Calculated properties

We ran rev-vdW-DF2 with HSE06 band edges on interstitial Al in wurtzite CdS (P63mc) (with the pure elements as reservoirs) (remark: a lower state may be missing; the guest may have taken a host atom's site; an unsure finite-size correction; not checked against measurements) and found that its defect formation enthalpy with the Fermi energy at midgap is 0.14 eV and its q minimizing the formation energy E$_f$(q) at E$_F$ = E$_g$/2 above the VBM is 3 e.